Calculated properties

With r²SCAN+D4, we obtain for RbClF$_{2}$ (space group R$\bar{3}$m) (remark: without LO-TO splitting) an ω$_{max}$(Γ) of 458 cm-1. With PBEsol, we obtain for Cs4RbCuO2Te (space group P4/mmm) (remark: without LO-TO splitting) an ω$_{max}$(Γ) of 608 cm-1. With SevenNet-0 (machine-learned potential), we obtain for WRu$_{3}$Co$_{2}$ (space group P$\bar{6}$m2) (remark: without LO-TO splitting) an ω$_{max}$(Γ) of 317 cm-1. With HSEsol, we obtain for Pt$_{5}$GaP (space group P4/mmm) (remark: without LO-TO splitting) an ω$_{max}$(Γ) of 372 cm-1.